Simulation summary

Calculations on the removal of one surface atom as SiS(g) on initially bare 4H-SiC(11$\bar{2}$0) slab + 7.5 S nm⁻² (in-plane supercell area: 1.07 nm2) with r2SCAN+rVV10 (remark: not checked against measurements; an upper bound) yield a removal energy of the most easily removed site found, with surface species providing any ligands of 5.91 eV.
With r2SCAN+rVV10, we obtain for the removal of one surface atom as H2O(g) on OH-terminated β-Ga$_2$O$_3$(010) (5.8 terminal and 5.8 bridging groups per nm²) with 5.8 HF adsorbed per nm² (in-plane supercell area: 1.37 nm2) (remark: not checked against measurements; an upper bound; the starting surface has a lower form) a removal energy of the most easily removed site found, with surface species providing any ligands of 0.98 eV.
With r2SCAN+rVV10, we obtain for the removal of one surface atom as H2O(g) on initially bare tetragonal SrTiO3(001), TiO2-ended, after adsorbing 7.4 HCl per nm² (1.21 nm² cell) (remark: not checked against measurements; a rebuilt layer, which a real surface needn't reach; an upper bound) a removal energy of the most easily removed site found, with surface species providing any ligands of 2.03 eV.
With rev-vdW-DF2//r2SCAN+rVV10, we obtain for the removal of one surface atom as TaO2(g) on O/Ta(110) with 19.6 O atoms nm⁻² adsorbed on the originally clean surface (in-plane supercell area: 0.92 nm2) (remark: not checked against measurements; a rebuilt layer, which a real surface needn't reach; an upper bound) a removal energy of the most easily removed site found, with surface species providing any ligands of 9.29 eV.
With RPBE//r2SCAN+rVV10, we obtain for the removal of one surface atom as NH3(g) on (0001) surface of AlN, three quarters of its topmost aluminum atoms capped by NH$_2$ and the remainder by NH$_3$, following adsorption of 2.0 HF per square nanometer (in-plane supercell area: 1.00 nm2) (remark: not checked against measurements; an upper bound; the polar slab has an unscreened field) a removal energy of the most easily removed site found, with surface species providing any ligands of 0.09 eV.
With RPBE//r2SCAN+rVV10, we obtain for the removal of one surface atom as Rh(g) on initially bare Rh(111), after adsorbing 8.0 N per nm² (0.75 nm² cell) (remark: not checked against measurements; an upper bound; r2SCAN+rVV10's magnetism here may be an artefact) a removal energy of the most easily removed site found, with surface species providing any ligands of 5.89 eV.
Calculations on the removal of one surface atom as GaBr(g) on initially bare GaAs(110), after adsorbing 3.0 Br per nm² (1.35 nm² cell) with RPBE//r2SCAN+rVV10 (remark: not checked against measurements; a rebuilt layer, which a real surface needn't reach; an upper bound) yield a removal energy of the most easily removed site found, with surface species providing any ligands of 1.65 eV.
With rev-vdW-DF2//r2SCAN+rVV10, we obtain for the removal of one surface atom as GeS(g) on initially bare Ge(100), with buckled dimers (p(2×2)), after adsorbing 3.1 S per nm² (1.28 nm² cell) (remark: not checked against measurements; a rebuilt layer, which a real surface needn't reach; an upper bound) a removal energy of the most easily removed site found, with surface species providing any ligands of 2.30 eV.
Calculations on the removal of one surface atom as ZrF(g) on initially bare ZrN(100), after adsorbing 14.3 F per nm² (0.84 nm² cell) with rev-vdW-DF2//r2SCAN+rVV10 (remark: not checked against measurements; a rebuilt layer, which a real surface needn't reach; an upper bound; the slab may be too thin) yield a removal energy of the most easily removed site found, with surface species providing any ligands of 8.37 eV.
Calculations on the removal of one surface atom as Ir(g) on O/Ir(111) with 23.6 O atoms nm⁻² adsorbed on the originally clean surface (in-plane supercell area: 0.76 nm2) with r2SCAN+rVV10 (remark: not checked against measurements; a rebuilt layer, which a real surface needn't reach; an upper bound; r2SCAN+rVV10's magnetism here may be an artefact) yield a removal energy of the most easily removed site found, with surface species providing any ligands of 8.10 eV.
Calculations on the removal of one surface atom as H2O(g) on initially bare α-MoO3(010), after adsorbing 7.0 HF per nm² (1.29 nm² cell) with r2SCAN+rVV10 (remark: not checked against measurements; a rebuilt layer, which a real surface needn't reach; an upper bound; the slab may be too thin) yield a removal energy of the most easily removed site found, with surface species providing any ligands of 0.92 eV.
Calculations on the removal of one surface atom as H2O(g) on hydroxylated monoclinic ZrO2(001), with 7.5 bridging OH per nm², after adsorbing 3.7 HCl per nm² (1.07 nm² cell) with rev-vdW-DF2//r2SCAN+rVV10 (remark: not checked against measurements; an upper bound) yield a removal energy of the most easily removed site found, with surface species providing any ligands of 1.30 eV.